Simulation summary

According to r2SCAN+rVV10, Na2Al2Te3S (C2) has an average QTAIM atomic volume of Na of 10.9 Å^3, an average QTAIM atomic volume of Al of 7.3 Å^3, an average QTAIM atomic volume of Te of 54.1 Å^3 and an average QTAIM atomic volume of S of 39.2 Å^3.